Calculated properties

Compound, Symmetry, System, Method, Remark, Result
a-Al2O3 (7.2 OH/nm²), -, "reaction C4H11O3Si* + H* → C4H10 + H2O3Si* at a full inhibitor layer of butyltrihydroxysilane (bound by Si(nBu)(OH)3 + OH* → SiC4H11O3* + H2O; 3.6 per nm²), 1.11 nm² cell", HSE06-D3(BJ)//r2SCAN+rVV10, r2SCAN+rVV10 missed its lab check on layers' densities and losses; a higher saddle may lie on the way; one patch of a glass that a learned potential made; the slab has a lower form, activation barrier 2.13 eV
second intermediate in the aqueous cleavage of the Si-C bond of SiF3-CH3 (a cluster model of a low-k organosilicate) by water, -, "4 further explicit waters, in pure water, associative path; at this point: adduct", ωB97M-V/SMD//B3LYP-D4, -, Wiberg bond index of the Si–C bond to the leaving group 0.78; partial charge on the central Si from IAO population analysis 1.90 e; partial charge on the leaving carbon from intrinsic atomic orbital analysis -0.94 e; Si–O Wiberg index for the newly created bond 0.69
non-crystalline In-Zn oxide of metal composition In:Zn = 1:1, -, "In atom (bonded to 5 O; to 4 O without the defect; 3.92 Å from the defect) at an O vacancy (charge 0; the missing O was bonded to 2 In and 1 Zn; nearest metals In at 1.7 Å, Zn at 2.0 Å, In at 2.2 Å, In at 3.1 Å and Zn at 3.8 Å)", r2SCAN, "such values missed their lab check, which had only other elements; a learned potential made the glass", C_Q(¹¹⁵In) -226 MHz; ηQ 0.42
Si, Fd-3m, "(111) lamella of four hexagonal-stacked layers, both faces together", r2SCAN, not checked against measurements, fault energy per unit area 122 mJ/m²; unrelaxed fault energy 130 mJ/m²
Ti3Pd5, P4/mmm, r2SCAN structure, r2SCAN, the lattice has imaginary phonons at 295 K in one or more functionals, "resistivity–mean free path product for transport along a, constant-λ approximation 11.2 ×10⁻¹⁶ Ω m²; ρ₀λ product along c (constant mean free path approximation) 29.6 ×10⁻¹⁶ Ω m²; ρλ product (constant mean free path, from the direction-averaged conductivity) 14.1 ×10⁻¹⁶ Ω m²"
non-crystalline Ga-Zn oxide of metal composition Ga:Zn = 1:5, -, "O atom (bonded to 1 Ga and 3 Zn; 3.81 Å from the defect) at interstitial H (charge -1; as a hydroxyl; nearest metals Zn at 2.3 Å, Zn at 2.4 Å, Ga at 2.5 Å, Zn at 2.5 Å and Zn at 2.6 Å)", HSE06 on r2SCAN geometries, "such values missed their lab check; a learned potential made the glass; it may ionize in a larger cell; metals trap two of the electrons, and in HSE06 such forms are almost never as stable as charge +1; includes a lasting rearrangement of the glass", C_Q(¹⁷O) -2.85 MHz
TiI adsorbed on silicon-terminated C54-TiSi2(111) after deposition of 8.8 at./nm² of silicon, -, 1.36 nm² cell, optB88-vdW//rev-vdW-DF2, the same calculation in rev-vdW-DF2 missed its lab check on clean surfaces, "reaction energy of formation from solid titanium, gaseous HI and gaseous H2 -2.54 eV; ΔE_ads relative to the clean surface (positive = weaker adsorption) -0.05 eV"
the gas-phase ion-pair formation e⁻ + SiHMe → SiMe⁺ + H⁻ + e⁻, -, -, r2SCAN-D4//ωB97X-D3(BJ), not checked against measurements, "Eth (thermochemical, 0 K) 9.57 eV"